A surface N atom (bonded to 2 Si, and to Al of the adsorbate; 1.4 Å below the adsorbate-free surface's top heavy atom) beside the adsorbed product of the step N-AlEt2* + NH3 → N-AlEt(NH2)* + C2H6 (earlier: AlEt3 monomer binds at N-H and loses Et as C2H6) on β-Si3N4(0001) surface with 6.0 NH2 and 6.0 NH groups per nm² (areal coverage of 0.67 per square nanometer) was studied in HSE06 ΔSCF on r2SCAN+rVV10 geometries (remark: its lab check passed, but had no case like this; the product may have lower forms), where its core-level N 1s binding energy (from the vacuum level of the adsorbate-free surface, calibrated to one measured line) equals 399.97 eV and its core-level N 1s binding-energy shift (relative to the substrate's own line) equals -0.47 eV.